- intermetallic Ru2Al3 (space group I4/mmm, no. 139), Mo dissolved, rich limits set by the pure elements or spontaneous vacancies, ignoring other compounds: PBEsol on r²SCAN geometries (remark: the same calculation in r2SCAN missed its lab check; this route is in doubt) activation energy for Ru-vacancy-mediated diffusion at equilibrium under Ru-rich conditions, referenced to the most stable site 7.23 eV, equilibrium activation energy Q for diffusion via Ru vacancies in the Al-rich limit, measured from its lowest-energy site 3.71 eV